Computed values

Compound; Symmetry; System; Theory; Remark; Result
trigonal ordered Mg₀.₅Zn₀.₅O; P3m1; under uniaxial strain of -1.5% in the [0001] direction; DFT-PBEsol; -; "harmonic average of the effective mass of holes over crystal directions 1.041 m₀; strain energy 0.926 meV per atom; σ (uniaxial, tension positive) -1.479 GPa"
rocksalt caesium chloride; -; -; PBE+D3; doubtful; harmonic average of the effective mass of holes over crystal directions 1.997 m₀
rhombohedral BaCrO₈Sr₂Ti; R3m; -; DFT-PBEsol; doubtful; harmonic average of the effective mass of holes over crystal directions 3.545 m₀
SnCl4; P2/c; +2.4% biaxial strain in the (001) plane; PBE+D3(BJ); doubtful; harmonic average of the effective mass of holes over crystal directions 2.348 m₀